DFT results

With HSEsol+SOC, we obtain for Hf4GaSi in I422 a DOS within ~0.2 eV of E_F of 0.443 states/eV per atom. With GGA-PBEsol, we obtain for In4NSb3 in Pmm2 a DOS within ~0.2 eV of E_F of 0.143 states/eV per atom. With BEEF-vdW, we obtain for Sc4Ir2Pt in R-3m a DOS within ~0.2 eV of E_F of 0.539 states/eV per atom. Calculations on ZrNbN2 in P4/mmm (+1.12% shear strain between [110] and [001]) with optB88-vdW yield a DOS within ~0.2 eV of E_F of 0.462 states/eV per atom, an average electron speed at the Fermi level of 8.085 10⁵ m/s, an energy difference ΔE with respect to the unstrained lattice of 0.378 meV atom⁻¹ and a shearing stress of 1.037 GPa. With PBEsol+D3(BJ), we obtain for BaAgAl in P4/nmm a DOS within ~0.2 eV of E_F of 0.938 states/eV per atom. With WC, we obtain for HfZn2 in P-3m1 a DOS within ~0.2 eV of E_F of 0.351 states/eV per atom. With HISS+SOC, we obtain for SrPdCu4 in P-6m2 a DOS within ~0.2 eV of E_F of 0.255 states/eV per atom. Calculations on Co2Si2Ge in P-3m1 (keeping the Co2Ga2Ge lattice) with r²SCAN yield a DOS within ~0.2 eV of E_F of 0.362 states/eV per atom, a direction-averaged Drude plasma frequency of 3.151 eV, a Drude ħω_p (ab-plane component) of 3.555 eV, a Drude plasma energy ħω_p along the c axis of 2.124 eV, a direction-averaged ρλ of 20.46 10⁻¹⁶ Ω m² and a basal-plane ρλ of 16.48 10⁻¹⁶ Ω m².